{"compound": "HCOOH* → HCO* + OH* step on acac-precovered Mo(321) (1.8 acac nm⁻²)", "system": "1.67 nm² cell, acac: acetylacetonate", "method": "RPBE//rev-vdW-DF2", "remark": "not checked against measurements; the layer has a lower arrangement that the search missed", "energy of reaction with all species adsorbed separately [eV]": -1.53}